First-principles data

Formula, Symmetry, Method, "Near-Fermi-level density of states (DOS, window half-width ≈ 0.2 eV) [states/eV per atom]", Average vF [10⁵ m/s]
ZrRhNiZn, F-43m, r2SCAN-L, 0.753, 3.779